orthorhombic gallium arsenate in C2221 by r²SCAN (remark: signs depend on the cell's orientation) => electrons' part of the Pockels coefficient (r63) 0.16 pm/V, electrons' part of the Pockels coefficient (r52) 0.16 pm/V, electrons' part of the Pockels coefficient (r41) 0.16 pm/V
orthorhombic Bi2MgCaBa in Cmc21 by r2SCAN and r2SCAN+rVV10 (remark: signs depend on the cell's orientation) => electrons' part of the Pockels coefficient (r33) 2.07 pm/V, electrons' part of the Pockels coefficient (r51) 0.62 pm/V, electrons' part of the Pockels coefficient (r42) -0.21 pm/V, electrons' part of the Pockels coefficient (r13) 0.61 pm/V, electrons' part of the Pockels coefficient (r23) -0.21 pm/V
LaAgTa2O7 in I-4m2 by r²SCAN (remark: signs depend on the cell's orientation) => electrons' part of the Pockels coefficient (r51) 0.31 pm/V, electrons' part of the Pockels coefficient (r13) 0.32 pm/V
tetragonal Ag2La2O2SeS in P4mm by r²SCAN (remark: signs depend on the cell's orientation) => electrons' part of the Pockels coefficient (r33) 0.21 pm/V, electrons' part of the Pockels coefficient (r51) -0.17 pm/V, electrons' part of the Pockels coefficient (r13) -0.16 pm/V
tetragonal GaAgGeSe4 in I-4 by r2SCAN and r2SCAN+rVV10 (remark: signs depend on the cell's orientation) => electrons' part of the Pockels coefficient (r41) 3.64 pm/V, electrons' part of the Pockels coefficient (r63) 3.70 pm/V, electrons' part of the Pockels coefficient (r51) -0.50 pm/V, electrons' part of the Pockels coefficient (r13) -0.50 pm/V
KTbP4O12 in P21 by r²SCAN (remark: signs depend on the cell's orientation) => electrons' part of the Pockels coefficient (r43) -0.14 pm/V, electrons' part of the Pockels coefficient (r32) -0.14 pm/V, electrons' part of the Pockels coefficient (r22) 0.17 pm/V, electrons' part of the Pockels coefficient (r41) 0.05 pm/V, electrons' part of the Pockels coefficient (r12) -0.06 pm/V, electrons' part of the Pockels coefficient (r52) 0.05 pm/V
Bi2MgTiO6 in R3 by r²SCAN (remark: signs depend on the cell's orientation) => electrons' part of the Pockels coefficient (r33) 1.20 pm/V, electrons' part of the Pockels coefficient (r13) 0.74 pm/V, electrons' part of the Pockels coefficient (r51) 0.81 pm/V, electrons' part of the Pockels coefficient (r11) 0.25 pm/V, electrons' part of the Pockels coefficient (r41) 0.00 pm/V, electrons' part of the Pockels coefficient (r22) -0.17 pm/V
hexagonal MoWSe4 in P-6m2 by r2SCAN and r2SCAN+rVV10 (remark: signs depend on the cell's orientation) => electrons' part of the Pockels coefficient (r22) 0.17 pm/V
CdZnTe2 in P3m1 by r2SCAN and r2SCAN+rVV10 (remark: signs depend on the cell's orientation) => electrons' part of the Pockels coefficient (r33) -5.28 pm/V, electrons' part of the Pockels coefficient (r51) 1.58 pm/V, electrons' part of the Pockels coefficient (r13) 1.63 pm/V, electrons' part of the Pockels coefficient (r22) 0.26 pm/V
Mg3Te2Se in Cc by r2SCAN and r2SCAN+rVV10 (remark: signs depend on the cell's orientation) => electrons' part of the Pockels coefficient (r33) 1.54 pm/V, electrons' part of the Pockels coefficient (r11) -1.06 pm/V, electrons' part of the Pockels coefficient (r62) 1.06 pm/V, electrons' part of the Pockels coefficient (r21) 1.06 pm/V, electrons' part of the Pockels coefficient (r42) -0.75 pm/V, electrons' part of the Pockels coefficient (r51) -0.74 pm/V
hexagonal zinc telluride in P6422 by r2SCAN and r2SCAN+rVV10 (remark: signs depend on the cell's orientation) => electrons' part of the Pockels coefficient (r41) 0.00 pm/V
tetragonal niobium nitride in I41md by r²SCAN (remark: signs depend on the cell's orientation) => electrons' part of the Pockels coefficient (r51) -1.59 pm/V, electrons' part of the Pockels coefficient (r13) -1.42 pm/V, electrons' part of the Pockels coefficient (r33) -0.62 pm/V
orthorhombic PdNa2Se2 in Cmc21 by r²SCAN (remark: signs depend on the cell's orientation) => electrons' part of the Pockels coefficient (r51) -3.43 pm/V, electrons' part of the Pockels coefficient (r33) -1.16 pm/V, electrons' part of the Pockels coefficient (r13) -1.97 pm/V, electrons' part of the Pockels coefficient (r42) 0.66 pm/V, electrons' part of the Pockels coefficient (r23) 0.83 pm/V
Mo3Se2S4 in P-6m2 by r2SCAN and r2SCAN+rVV10 (remark: signs depend on the cell's orientation) => electrons' part of the Pockels coefficient (r22) -0.13 pm/V
tetragonal Pd4Zr3Sb4 in I-42m by r²SCAN (remark: signs depend on the cell's orientation) => electrons' part of the Pockels coefficient (r41) 1.56 pm/V, electrons' part of the Pockels coefficient (r63) 1.54 pm/V
InAlP2S8 in P222 by r2SCAN and r2SCAN+rVV10 (remark: signs depend on the cell's orientation) => electrons' part of the Pockels coefficient (r41) -0.75 pm/V, electrons' part of the Pockels coefficient (r52) -0.78 pm/V, electrons' part of the Pockels coefficient (r63) -0.69 pm/V
hexagonal lanthanum fluoride in P63cm by r²SCAN (remark: signs depend on the cell's orientation) => electrons' part of the Pockels coefficient (r33) -0.03 pm/V, electrons' part of the Pockels coefficient (r51) 0.03 pm/V, electrons' part of the Pockels coefficient (r13) 0.03 pm/V
tetragonal GaOF in P41212 by r²SCAN (remark: signs depend on the cell's orientation) => electrons' part of the Pockels coefficient (r41) 0.00 pm/V
tetragonal InCuSiSe4 in I-4 by r2SCAN and r2SCAN+rVV10 (remark: signs depend on the cell's orientation) => electrons' part of the Pockels coefficient (r51) -3.47 pm/V, electrons' part of the Pockels coefficient (r41) -1.83 pm/V, electrons' part of the Pockels coefficient (r13) -3.42 pm/V, electrons' part of the Pockels coefficient (r63) -1.81 pm/V
germanium-III by r²SCAN (remark: signs depend on the cell's orientation) => electrons' part of the Pockels coefficient (r41) 0.00 pm/V
kurgantaite SrCaB5O9Cl·H2O by r²SCAN (remark: signs depend on the cell's orientation) => electrons' part of the Pockels coefficient (r42) 0.21 pm/V, electrons' part of the Pockels coefficient (r12) 0.17 pm/V, electrons' part of the Pockels coefficient (r62) 0.25 pm/V, electrons' part of the Pockels coefficient (r51) 0.37 pm/V, electrons' part of the Pockels coefficient (r32) 0.07 pm/V, electrons' part of the Pockels coefficient (r13) 0.36 pm/V
tetragonal GaZn2AgSe4 in I-42m by r²SCAN (remark: signs depend on the cell's orientation) => electrons' part of the Pockels coefficient (r41) 2.78 pm/V, electrons' part of the Pockels coefficient (r63) 2.76 pm/V
24R-silicon carbide by r²SCAN (remark: signs depend on the cell's orientation) => electrons' part of the Pockels coefficient (r33) -0.99 pm/V, electrons' part of the Pockels coefficient (r13) 0.53 pm/V, electrons' part of the Pockels coefficient (r51) 0.52 pm/V, electrons' part of the Pockels coefficient (r22) 0.18 pm/V
SrP in P-62m by r2SCAN and r2SCAN+rVV10 (remark: signs depend on the cell's orientation) => electrons' part of the Pockels coefficient (r11) 0.41 pm/V
orthorhombic ScSrPO in Pmc21 by r²SCAN (remark: signs depend on the cell's orientation) => electrons' part of the Pockels coefficient (r33) 4.18 pm/V, electrons' part of the Pockels coefficient (r42) 0.81 pm/V, electrons' part of the Pockels coefficient (r23) 0.85 pm/V, electrons' part of the Pockels coefficient (r13) -0.01 pm/V, electrons' part of the Pockels coefficient (r51) -0.01 pm/V
Y6Al2SiS14 in P3 by r²SCAN (remark: signs depend on the cell's orientation) => electrons' part of the Pockels coefficient (r33) -0.68 pm/V, electrons' part of the Pockels coefficient (r13) 0.15 pm/V, electrons' part of the Pockels coefficient (r51) 0.15 pm/V, electrons' part of the Pockels coefficient (r11) -0.18 pm/V, electrons' part of the Pockels coefficient (r22) -0.09 pm/V, electrons' part of the Pockels coefficient (r41) 0.00 pm/V
orthorhombic Ba4CaCu2O9C in Amm2 by r²SCAN (remark: Its Cu is formally divalent, but has no moment here. Opposed spins weren't tried, and may lie lower and have a far wider gap, so this state and its values may be false; signs depend on the cell's orientation) => electrons' part of the Pockels coefficient (r13) 1.49 pm/V, electrons' part of the Pockels coefficient (r51) 1.33 pm/V, electrons' part of the Pockels coefficient (r33) 0.68 pm/V, electrons' part of the Pockels coefficient (r42) -0.17 pm/V, electrons' part of the Pockels coefficient (r23) -0.17 pm/V
orthorhombic silver thiogallate in Pna21 by r²SCAN (remark: signs depend on the cell's orientation) => electrons' part of the Pockels coefficient (r33) 2.01 pm/V, electrons' part of the Pockels coefficient (r13) -0.80 pm/V, electrons' part of the Pockels coefficient (r23) -0.74 pm/V, electrons' part of the Pockels coefficient (r51) -0.76 pm/V, electrons' part of the Pockels coefficient (r42) -0.72 pm/V
orthorhombic SnAu2S3 in Cmc21 by r2SCAN and r2SCAN+rVV10 (remark: signs depend on the cell's orientation) => electrons' part of the Pockels coefficient (r23) 1.72 pm/V, electrons' part of the Pockels coefficient (r13) 1.57 pm/V, electrons' part of the Pockels coefficient (r51) 1.18 pm/V, electrons' part of the Pockels coefficient (r42) 1.73 pm/V, electrons' part of the Pockels coefficient (r33) -0.26 pm/V
rhombohedral Al7Te10 in R32 by r2SCAN and r2SCAN+rVV10 (remark: signs depend on the cell's orientation) => electrons' part of the Pockels coefficient (r11) -0.80 pm/V, electrons' part of the Pockels coefficient (r41) 0.00 pm/V
orthorhombic Ga3LaSrO7 in Cmm2 by r²SCAN (remark: signs depend on the cell's orientation) => electrons' part of the Pockels coefficient (r51) 0.02 pm/V, electrons' part of the Pockels coefficient (r42) -0.06 pm/V, electrons' part of the Pockels coefficient (r33) 0.01 pm/V, electrons' part of the Pockels coefficient (r13) 0.02 pm/V, electrons' part of the Pockels coefficient (r23) -0.07 pm/V
orthorhombic ZnHgS2 in Pmn21 by r²SCAN (remark: signs depend on the cell's orientation) => electrons' part of the Pockels coefficient (r51) -2.98 pm/V, electrons' part of the Pockels coefficient (r13) -3.00 pm/V, electrons' part of the Pockels coefficient (r23) 3.37 pm/V, electrons' part of the Pockels coefficient (r42) 3.56 pm/V, electrons' part of the Pockels coefficient (r33) 0.68 pm/V